Compound & Space group & System & Theory & Remark & Result \\
\hline
HgZnSe2 & P63mc & - & r2SCAN & doubtful: the gap is so narrow that the bands may be inverted & hole mass (harmonic mean over directions) 0.082 m_e \\
Zn$_{2}$IrSr & No. 160 & -4.5% (0001) biaxial strain, out-of-plane dimension fixed & HSE06 & - & density of states within about 0.2 eV of the Fermi level 0.274 states/eV per atom; mean Fermi velocity 5.698 10⁵ m/s; energy relative to the unstrained cell 68.64 meV/atom; mean in-plane stress, positive in tension -11.59 GPa \\
half-Heusler CoZrAs & - & (001) in-plane biaxial strain of +1.2% & PBEsol & - & energy relative to the unstrained cell 4.543 meV/atom; mean in-plane stress, positive in tension 3.801 GPa \\
Cs$_{5}$HBr$_{2}$F$_{2}$ & No. 12 & - & PBEsol & - & energy of formation -1.8 eV per atom \\
half-Heusler TiIrAs & F-43m & at 4 GPa & r2SCAN & - & calculated band gap 1.2 eV \\
In$_{2}$SrI$_{4}$ & No. 12 & - & PBEsol & - & volume 41 Å³ per atom \\
Mg$_{3}$CaSe$_{4}$ & No. 8 & - & r2SCAN & - & lowest optical phonon at the zone centre (negative if imaginary) 43.94 cm⁻¹; mean electronic relative permittivity 4.140; long-wavelength refractive index (mean over directions) 2.035 \\
ordered AlAs$_{0.5}$Sb$_{0.5}$ & No. 122 & (001) in-plane biaxial strain of -1.2% & PBEsol & - & calculated band gap 1.1 eV \\
monoclinic Cs$_{2}$Rb$_{3}$LiF$_{6}$ (cesium rubidium lithium fluoride) & C2 & - & HSE06 & - & calculated smallest direct gap 6.772 eV \\
Al2B3N5 & I-4m2 & -1% biaxial strain in the (100) plane & r2SCAN & - & energy relative to the unstrained cell 3.918 meV/atom; mean in-plane stress, positive in tension -7.962 GPa \\
HfY$_{3}$N$_{4}$ & No. 65 & - & PET-OMat-S (machine-learned potential) & - & shear modulus (Hill average) 133.7 GPa; Young's modulus (Hill average) 321.7 GPa; Poisson's ratio (Hill average) 0.203; longitudinal speed of sound in a polycrystal 6.885 km/s; transverse speed of sound in a polycrystal 4.205 km/s; elastic Debye temperature 577.0 K \\
ZrBi$_{2}$CaO$_{6}$ & No. 146 & pressure: 6 GPa & LDA & - & calculated smallest direct gap 3.187 eV \\